Computed values

- RhNi4CuAl6 (Amm2), neutral Ni-on-Al antisite (next to 6 Al, 6 Ni and 2 Rh), 24-atom cell: r2SCAN+rVV10 mean density of states in a window of roughly ±0.4 eV centred on E_F 0.439 states/eV per atom
- GeSi5C6 (Cm): SCAN+rVV10 mean density of states in a window of roughly ±0.4 eV centred on E_F 0.074 states/eV per atom
- Zn2SbNi3O8 (R-3m): HSE06 (remark: not the ground state) mean density of states in a window of roughly ±0.4 eV centred on E_F 0.128 states/eV per atom, spin polarisation near the Fermi level 100 %, maximum local spin moment 1.560 Bohr magnetons
- Al2Zn13 (R-3m), neutral H at an interstitial site, 30 atoms/cell: optPBE-vdW mean density of states in a window of roughly ±0.4 eV centred on E_F 0.278 states/eV per atom
- Ni3IrY2 (R-3m), Co dopant on an Ir site, substituted fraction x = 1/4: HSE06 mean density of states in a window of roughly ±0.4 eV centred on E_F 0.486 states/eV per atom, spin polarisation near the Fermi level -35.42 %, total spin moment m_s of the cell 3.886 Bohr magnetons, maximum local spin moment 1.942 Bohr magnetons
- Tl13Na3K8 (R-3m): HLE17 mean density of states in a window of roughly ±0.4 eV centred on E_F 0.470 states/eV per atom
- Zn8Cu4Ag (C2/m), neutral Ag-on-Cu antisite, 26 atoms/cell: HSE06 mean density of states in a window of roughly ±0.4 eV centred on E_F 0.170 states/eV per atom
- CoIr9Ti2 (P4/mmm), Ru dopant on an Ir site (site 1 of 4), substituted fraction x = 1/36: r2SCAN (remark: not the ground state) mean density of states in a window of roughly ±0.4 eV centred on E_F 0.746 states/eV per atom, spin polarisation near the Fermi level 3.28 %, total spin moment m_s of the cell 11.75 Bohr magnetons, maximum local spin moment 2.007 Bohr magnetons
- SnAuCo2 (Pmmm), biaxially strained by +1% in the (100) plane (tetragonal {110}): PBEsol mean density of states in a window of roughly ±0.4 eV centred on E_F 1.059 states/eV per atom, spin polarisation near the Fermi level -46.30 %, maximum local spin moment 0.671 Bohr magnetons
- Sn2Pt4YCa (P-6m2), Ag dopant on a Pt site (next to 3 Ca, 4 Pt, 3 Sn and 1 Y), substituted fraction x = 1/16: HSEsol mean density of states in a window of roughly ±0.4 eV centred on E_F 0.383 states/eV per atom
- Cu2Ta3 (I4/mmm), neutral missing Ta atom (14-fold site), 25 atoms/cell: HSE06 mean density of states in a window of roughly ±0.4 eV centred on E_F 0.444 states/eV per atom
- Cu12PdAg19 (R3m): r2SCAN mean density of states in a window of roughly ±0.4 eV centred on E_F 0.266 states/eV per atom
- Ir7Zr (Fm-3m), neutral H at an interstitial site, 32 atoms/cell: vdW-DF-cx mean density of states in a window of roughly ±0.4 eV centred on E_F 0.723 states/eV per atom
- Ta2Zr3C5 (C2/m): rMS-RPBEl mean density of states in a window of roughly ±0.4 eV centred on E_F 0.254 states/eV per atom
- AgPd4La2Sb3 (C222): r2SCAN mean density of states in a window of roughly ±0.4 eV centred on E_F 0.393 states/eV per atom
- CoCu (P3m1), Fe substituting for Co (site 5 of 7), 14.3% Fe: PBEsol mean density of states in a window of roughly ±0.4 eV centred on E_F 0.807 states/eV per atom, spin polarisation near the Fermi level -49.70 %, total spin moment m_s of the cell 11.88 Bohr magnetons, maximum local spin moment 2.256 Bohr magnetons